Within DFT-r2SCAN, Pt_Si at a 60-degree perfect dislocation in Si in #227 (Burgers vector 1/2⟨110⟩, line along ⟨110⟩, glide plane (111), core structure: glide set, with a 5/7 ring and its core atoms paired along the line, one defect per 15.4 Å of line) is found to have a dNN(Pt), bulk, q = 0 of 2.33 Å, a Löwdin partial charge of Pt in the bulk for the 0 charge state of 0.39 e and a defect-induced volume change upon relaxation in the bulk, charge 0 of -2.2 Å3. Pt solute substituting for Mo at the screw dislocation with Burgers vector 1/2⟨111⟩ in Mo in #229 (b = 1/2⟨111⟩, ξ ∥ ⟨111⟩, defect repeated periodically every 8.1 Å along the line) was studied in DFT-PBEsol, where its nearest-neighbor distance of Pt in the bulk equals 2.75 Å and its q_Löwdin(Pt), bulk equals 0.34 e. Within DFT-PBEsol, Pt on Cu's site at the 1/2⟨110⟩ edge dislocation in Cu in Fm-3m (Burgers vector 1/2⟨110⟩, line along ⟨112⟩, glide plane (111), one defect per 8.7 Å of line) is found to have a shortest bond length of Pt at the dislocation core of 2.51 Å, a net charge of Pt at the dislocation core from Löwdin population analysis of -0.26 e, a lowest-energy site to core center distance of 4.3 Å and an excess Voronoi cell volume at its preferred segregation site in the solute-free core of 5.9 %. Pt on Al's site at the top of the slip by 1/6[11-2] on (111) in Al in Fm-3m was studied in DFT-r2SCAN, where its shortest interatomic distance from Pt at the site adjacent to the fault plane (closest site) equals 2.657 Å, its shortest bond length of Pt in the bulk-like region away from the fault equals 2.782 Å and its ΔV_rel at a site remote from the fault plane equals -4.7 Å3.